First-principles data

cesium lead arsenide CsPbAs in R3m, #160, (010) face, slab thickness = 6.5 Å by GGA-PBEsol → electron affinity χ 2.58 eV
ZrBrCl in R3m, sheet, 2 layers by HSE06+D3(BJ) (remark: doubtful) → electron affinity χ 3.27 eV
NiF₃ (nickel trifluoride) in R3̄, #148, (112̄0) face, slab thickness = 4.8 Å by MS0 → electron affinity χ 8.10 eV
thallium zirconium selenide Tl₄ZrSe₄ in C2/m, #12, freestanding sheet, 2-layer by DFT-LDA → electron affinity χ 3.72 eV
Cu2SiSe3 in Cmc21, (100) surface, 5.7 Å film by r2SCAN+D4 → electron affinity χ 3.72 eV
SbSeCl in P3m1, #156, freestanding sheet, 1-layer-thick film by DFT-LDA (remark: doubtful) → electron affinity χ 4.63 eV
AgAt (silver astatide) in F4̄3m, #216, (110) face, slab thickness = 7.0 Å by optB86b-vdW → electron affinity χ 4.03 eV
mercury zinc sulfide HgZnS₂ in Pna2₁, #33, (100) face, slab thickness = 10.2 Å by HSE12s → electron affinity χ 4.24 eV
cesium cadmium arsenide CsCdAs, (100) slab, thickness ≈ 9 Å, indices referred to the ordered cell by DFT-LDA → electron affinity χ 2.46 eV
In₅P₄Sb, (010) slab, thickness ≈ 11 Å, indexed as {110} in the underlying cubic cell by HSEsol → electron affinity χ 4.08 eV
strontium ruthenium iron oxide SrRuFeO₆ in P312, #149, (112̄0) face, slab thickness = 5.0 Å by r2SCAN+rVV10 → electron affinity χ 5.20 eV
magnesium zinc oxide Mg₂ZnO₃, (001) slab, ≈13-Å-thick layer, film plane {100} in the underlying cubic frame, outermost Zn exchanged for Cd by HSE12s → electron affinity χ 1.91 eV